## beta-MoGe2
PBEsol + Boltzmann transport with electron-phonon scattering results
remark: the same calculation in r2SCAN missed its lab check on Hall coefficients for a constant mean free path
ordinary Hall effect (OHE) coefficient in a weak a-axis magnetic field at 295 K (negative for electrons): -6.25 ×10⁻¹⁰ m³/C
ordinary Hall coefficient R0 in the low-field limit (T = 295 K, H ∥ c, negative for electrons): 32.3 ×10⁻¹⁰ m³/C
orientationally averaged weak-field ordinary Hall coefficient at 295 K: 6.59 ×10⁻¹⁰ m³/C
μ_Hall (295 K, e-ph scattering only, from direction-averaged quantities): 20 cm² V⁻¹ s⁻¹

## m-HfO2, F-Si pair (F(O)–Si(Hf)), charge -1, on the O site with 4 Hf at 2.14 to 2.25 Å, atom: Hf with 6 O at 2.00 to 2.20 Å and 1 F at 2.17 Å, 2.2 Å from the defect
HSE06 ΔSCF on r2SCAN geometries results
remark: such values missed their lab check, which had only other elements; the frozen core may make Hf's shifts 10 to 20% too large
Hf 4f binding energy shift with respect to the pristine bulk: -0.17 eV

## Al-doped rutile TiO2 with 2 Al replacing Ti and 1 O vacancy per 16 formula units, lowest arrangement found, (110) film clamped to the lattice of MoO2, space group P1, the ideal rutile cell's axes a ≤ b, single domain at 0 K and fixed strain
PBEsol results
remark: the same calculation in r2SCAN+rVV10 missed its lab check; the rutile cell can't hold a distortion that may lower it; functionals disagree on whether it's polar; for one orientation of the dopants; the cell is polar, so this may be a frozen ferroelectric's response; undoped rutile TiO2 comes out much too soft
out-of-plane εr between E = −1 and +1 MV/cm: 63.5
out-of-plane polarization change ΔP⊥ under a field of 1 MV/cm applied in the stiffer sense: 5.39 μC/cm2
out-of-plane energy storage density at 1 MV/cm (stiffer polarity): 2.61 J/cm³

## interstitial O in a stack with an a-HfO2 dielectric, TiN(111) top and bottom electrodes and 5.2 extra O per nm², 2.5 Å inside the electrode from interface 1, 8.6×10¹³ per cm²
LAK results
remark: one site in one model; only metastable here; includes a wider rearrangement of the stack; only its sign was checked against measurements
change in electron barrier height, ΔΦB,n (positive = higher EWF): -0.03 eV

## the gas-phase dissociative electron attachment e⁻ + SiF3(NiPr2) → SiF2(NiPr2)⁻ + F
r2SCAN-D4//ωB97X-D3(BJ) results
remark: not checked against measurements
thermodynamic threshold (T = 0 K): 5.30 eV

## vacancy of Pt beside a vacancy of Se in free-standing monolayer 1T-PtSe2
rev-vdW-DF2 results
remark: depends on the cell's size; not checked against measurements
formation energy when neutral (from fcc Pt and solid Se): 4.01 eV
energy of formation when neutral, platinum-rich environment: 3.57 eV
energy of formation when neutral, selenium-rich environment: 3.13 eV

## F⁻ formation from gaseous WF3Cl by electron-induced ion-pair dissociation, leaving WF2Cl⁺
ωB97M-V//ωB97X-D3(BJ) results
remark: not checked against measurements; a ground state's spin is unsure
thermodynamic threshold (T = 0 K): 10.26 eV

## the reaction HCO* → CH* + O* on Rh(111) precovered with 4.0 C per nm², 1.01 nm² cell
r2SCAN+rVV10//rev-vdW-DF2 results
remark: not checked against measurements; the slab's lower magnetic state isn't used
energy of reaction with all species adsorbed separately: -0.07 eV

## substitutional hafnium at the Zr site in the 180° polarization domain wall lying on (010) in Pca2_1 ZrO2, with the tetragonal pattern reversed and the polar layers in register, which is locally Pbca, charge 0, defect at (0, 0, 0) of the non-polar parent's cell, one defect per 54 Å² of wall
PBEsol on r2SCAN+rVV10 geometries results
remark: not checked against measurements
binding energy between defect and domain wall, Eb > 0 for attraction: 0.004 eV
absolute domain-to-domain energy difference of the defect: 0.000 eV

## ZB InP, Gd substituting for In (Gd(In)), neutral
PBEsol (partly with r2SCAN force constants) + T-matrix and Boltzmann transport results
remark: the same calculation in r2SCAN missed its lab check
threshold defect concentration (10% decrease in lattice thermal conductivity κ_lat, 300 K): 1.3e+18 cm^-3
threshold defect concentration (50% decrease in lattice thermal conductivity κ_lat, 300 K): 3.6e+19 cm^-3

## Cl atom transfer from adsorbed SiCl3F to the Si-terminated NbSi2(10-12) surface, leaving SiCl2F*
r2SCAN+rVV10//rev-vdW-DF2 results
remark: not checked against measurements
energy of reaction with all species adsorbed separately: -1.03 eV

## ZnEt2 adsorbed on bare Cu2O(111), coverage 0.81 per nm², intact
r2SCAN+rVV10 results
remark: at best metastable, as a reacted form is lower in r2SCAN+rVV10
d_min(Zn_ads-Cu_surf): 2.42 Å
d_min(Zn_ads-O_surf): 2.17 Å
d_min(C_ads-Cu_surf): 1.98 Å
largest change in Zn-C bond length on adsorption: 0.244 Å
largest change in C-H bond length on adsorption: 0.019 Å